Computed values

According to PBEsol on HSE06 geometries, substitutional vanadium in diamond-cubic Ge (at the measured lattice, charge -1, spin 1, about Td symmetry, nucleus: Ge with 4 Ge at 2.44 to 2.45 Å, 4.02 Å from the atom with the most spin, mean of 12 alike) (remark: the isotropic part lacks core polarization) has an isotropic hyperfine coupling A_iso of the ⁷³Ge nucleus of -5.99 MHz and a b(⁷³Ge) (hyperfine tensor with A∥ = a + 2b) of -0.02 MHz.
At the DD-PBE0 on HSE06 geometries level, the F–Ge complex (F_i–Ge_Ga) in wurtzite GaN (P63mc) (charge +1, spin 1/2, about C1 symmetry, nucleus: Ge with 4 N at 1.89 to 1.91 Å, part of the defect, 4.11 Å from the atom with the most spin) (remark: this charge is never the stable one; the isotropic part lacks core polarization) shows an isotropic hyperfine coupling A_iso of the ⁷³Ge nucleus of 0.18 MHz and a b(⁷³Ge) (hyperfine tensor with A∥ = a + 2b) of -0.06 MHz.
At the HSE06 hybrid DFT level, substitutional Hf on the Ge site (Hf_Ge) in alpha-quartz GeO2 (charge +1, spin 1/2, about C1 symmetry, nucleus: Ge with 4 O at 1.72 to 1.74 Å, 4.33 Å from the atom with the most spin) (remark: the isotropic part lacks core polarization) shows an isotropic hyperfine coupling A_iso of the ⁷³Ge nucleus of 1.52 MHz and a b(⁷³Ge) (hyperfine tensor with A∥ = a + 2b) of -0.04 MHz.
According to DD-PBE0 on HSE06 geometries, substitutional Cd on the Si site (Cd_Si) in zincblende GeSi (an ordered alloy, charge 0, spin 1, about C3v symmetry, nucleus: Ge with 3 Si at 2.37 Å and 1 Cd at 2.50 Å, 4.21 Å from the atom with the most spin) (remark: the ground state is unsure; probably depends on the cell's size; rough, as it's sensitive to the k-mesh; the isotropic part lacks core polarization) has an isotropic hyperfine coupling A_iso of the ⁷³Ge nucleus of 3.46 MHz and a b(⁷³Ge) (hyperfine tensor with A∥ = a + 2b) of 0.34 MHz.